DFT results

Formula, Space group, System, Functional, Remark, Result
cubic diamond (C), -, "vacancy (V_C), net magnetization 0 μB (q = 0), 1 μB (q = -1), metastable geometry for q = -1", hybrid DFT (HSE06), the spin is unsure; may be a broken-symmetry spin state; such values missed their lab check, emission width at 0 K (electron capture at charge 0) 0.21 eV; emission width at 0 K (hole capture at charge -1) 0.24 eV
beta-Si3N4, -, "C interstitial defect (C_i), total magnetic moment 0 μB for q = +4 and 1 μB for q = +3", hybrid DFT (HSE06), an unsure charge correction; such values missed their lab check, emission width at 0 K (electron capture at charge +4) 0.63 eV
HfO2, No. 29, "Ta dopant on a Hf site (Ta_Hf), total magnetic moment 1 μB for q = 0 and 2 μB for q = -1", hybrid DFT (HSE06), such values missed their lab check, emission width at 0 K (hole capture at charge -1) 0.54 eV
CuAu-type In0.5Ga0.5As, -, "vacancy on the Ga sublattice (V_Ga), total magnetic moment 1 μB for q = -2 and 0 μB for q = -3", HISS, such values missed their lab check, emission width at 0 K (hole capture at charge -3) 0.08 eV
HfZrO4, Pc, "W on Hf's site, net spin 1 μB at charge -3 and 0 μB at charge -4", DFT (r2SCAN), a lower electronic state was found; one charge would lose its carrier to a band; the host also self-traps holes; such values missed their lab check, emission width at 0 K (hole capture at charge -4) 0.40 eV
zinc-blende Si0.5Ge0.5, -, "vacancy on the Ge sublattice (V_Ge), chemically ordered alloy, total spin moment of 0 μ_B in the 0 charge state and 1 μ_B in the -1 charge state", hybrid DFT (HSE06), the same atoms are lower as another defect; the spin is unsure; such values missed their lab check, emission width at 0 K (electron capture at charge 0) 0.11 eV; emission width at 0 K (hole capture at charge -1) 0.08 eV
wurtzite ZnO, P63mc, "Pd on Zn's site, net spin 3 μB at charge +1 and 2 μB at charge 0", hybrid DFT (HSE06), such values missed their lab check, emission width at 0 K (electron capture at charge +1) 0.39 eV
diamond cubic Si, -, "Re interstitial defect (Re_i), total magnetic moment 0 μB for q = +1 and 1 μB for q = 0", hybrid DFT (HSE06), such values missed their lab check, emission width at 0 K (electron capture at charge +1) 0.06 eV; emission width at 0 K (hole capture at charge 0) 0.06 eV
InGaZnO4, No. 10, "H–vacancy complex (H_i–V_Ga), no cation disorder, net spin moment 0 μB in charge state 0 and 1 μB in charge state -1, charge state 0 being a metastable configuration", DFT (r2SCAN), one charge is never the lowest (negative U); a lower electronic state was found; such values missed their lab check, emission width at 0 K (electron capture at charge 0) 0.34 eV
quartz (SiO2), No. 154, "Cu interstitial defect (Cu_i), net magnetization 1 μB (q = +2), 0 μB (q = +1), metastable geometry for q = +1", hybrid DFT (HSE06), such values missed their lab check, emission width at 0 K (electron capture at charge +2) 0.59 eV
hexagonal La2O3, -, "Zn dopant on a La site (Zn_La), total magnetic moment 1 μB for q = 0 and 0 μB for q = -1", HISS, the same atoms are lower as another defect; such values missed their lab check, emission width at 0 K (electron capture at charge 0) 0.48 eV
zinc-blende GaP, F-43m, "Tc on Ga's site, net spin 0 μB at charge 0 and 1 μB at charge -1", HISS, such values missed their lab check, emission width at 0 K (electron capture at charge 0) 0.15 eV; emission width at 0 K (hole capture at charge -1) 0.16 eV